MgSe (magnesium selenide) (P63mc, no. 186) by TPSS → ΔE_f -1.34 eV/atom; vs measured: MgSe (rocksalt, Fm-3m): formation enthalpy -1.411 eV/atom (298 K)
Co4Ag5Sn3 (P3m1) by MACE-MPA-0 (machine-learned potential) → ΔE_f 0.19 eV/atom
TaSi3Ge4 (P-43m, no. 215) by r²SCAN+rVV10 → ΔE_f 0.43 eV/atom
WPbSi2O8 (Pm, no. 6) by r²SCAN (remark: doubtful: it includes the strain energy of another functional's geometry) → ΔE_f -2.21 eV/atom
AgScSSe (Cc, no. 9) by LDA → ΔE_f -1.08 eV/atom
InGaNAs (Cm) by LDA → ΔE_f -0.12 eV/atom
VW2MoS8 (P3m1) by GGA-PBE (remark: doubtful: it includes the strain energy of another functional's geometry) → ΔE_f -0.88 eV/atom
MoCoSi2 (P4/mmm, no. 123) by GGA-PBE → ΔE_f -0.23 eV/atom